Calculated properties

Zr2TiPtSi4 [Pm] (-3% biaxial strain in the (001) plane, other dimensions held) was studied in DFT (PBEsol), where its strain energy per atom equals 35.59 meV/atom and its direction-averaged in-plane stress σip (positive for tension) equals -12.21 GPa.

Within MEAM (force field), PdNi [P-3m1] (-3% biaxial strain in the (0001) plane) is found to have a strain energy per atom of 31.85 meV/atom and a direction-averaged in-plane stress σip (positive for tension) of -14.18 GPa.

Within GFN1-xTB (tight binding), ordered Ge0.25Si0.75 [#156] (-2.4% (0001) biaxial strain) is found to have a strain energy per atom of 15.15 meV/atom and a direction-averaged in-plane stress σip (positive for tension) of -4.646 GPa.

Sb4S3Te3 [C2/m] (-1% biaxial strain in the (001) plane) was studied in PBE+D3(BJ), where its strain energy per atom equals 1.199 meV/atom and its direction-averaged in-plane stress σip (positive for tension) equals -0.677 GPa.

W2Mo2Se3Te5 [P3m1] (-1% uniaxial strain along [0001]) was studied in rev-vdW-DF2, where its strain energy per atom equals 0.461 meV/atom and its uniaxial stress (+ tensile, − compressive) equals -0.530 GPa.

Within DFT (r2SCAN), a 2D sheet of BiSbSe3 (+1.2% in-plane biaxial strain) is found to have a strain energy per atom of 2.185 meV/atom and an avg. in-plane σ2D (tension > 0) of 1.066 N/m.

Within PET-OMAD-S (machine-learned potential), Ba3O9Ti2Zr [#65] (-0.8% [100] uniaxial strain) is found to have a strain energy per atom of 0.695 meV/atom and a uniaxial stress (+ tensile, − compressive) of -2.110 GPa.

Within DFT (r2SCAN), ordered PbHf0.5Zr0.5O3 [#99] (+1.6% (110) biaxial strain) is found to have a strain energy per atom of 5.514 meV/atom and a direction-averaged in-plane stress σip (positive for tension) of 3.913 GPa.